Computed values

SiHCl2OH + H2O → SiHCl(OH)2 + HCl TS (protolysis, gas phase), S = 0 pathway by ωB97X-D3(BJ) -> distance between the H and Cl atoms of the bond being made 1.85 angstrom, Mayer bond order of the forming H-Cl bond 0.27
reactant complex (RC) of the protolysis AlCl3(g) + HBr(g) → AlBrCl2(g) + HCl(g), multiplicity = 1 by ωB97X-D3(BJ) -> H–Cl distance (bond formed in the reaction) 3.57 angstrom, H-Cl MBO (bond formed on reaction) 0.00
RuHCl3 + H2 → RuH2Cl2 + HCl TS (protolysis, gas phase), S = 0 pathway by ωB97X-D3(BJ) -> distance between the H and Cl atoms of the bond being made 1.55 angstrom, Mayer bond order of the forming H-Cl bond 0.42
the transition state of the gas-phase protolysis MoO(CH3O)2Cl2 + CH3OH → MoO(CH3O)3Cl + HCl, singlet path by ωB97X-D3(BJ) -> distance between the H and Cl atoms of the bond being made 1.45 angstrom, Mayer bond order of the forming H-Cl bond 0.66
pre-reaction complex of the gas-phase protolysis ReCl5 + HN(CH3)2 → Re(N(CH3)2)Cl4 + HCl, triplet electronic state by ωB97X-V -> H–Cl distance (bond formed in the reaction) 2.50 angstrom, H-Cl MBO (bond formed on reaction) 0.00
reactant complex of the gas-phase reaction HfCp2Cl2 + Si(NH2)4 → Hf(NHSi(NH2)3)Cp2Cl + HCl, singlet; second reactant: a molecular model of an amino group; surface modeled: silicon nitride by ωB97X-D3(BJ) -> H–Cl distance (bond formed in the reaction) 2.47 angstrom, H-Cl MBO (bond formed on reaction) 0.02
pre-reaction adduct of NiCl2 and CH3C(O)OH on the gas-phase protolysis path yielding Ni(CH3C(O)O)Cl + HCl, triplet electronic state by ωB97X-D3(BJ) -> H–Cl distance (bond formed in the reaction) 2.03 angstrom, H-Cl MBO (bond formed on reaction) 0.18
SiCl3OH + H2O → SiCl2(OH)2 + HCl TS (protolysis, gas phase), S = 0 pathway by ωB97X-D3(BJ) -> distance between the H and Cl atoms of the bond being made 1.82 angstrom, Mayer bond order of the forming H-Cl bond 0.29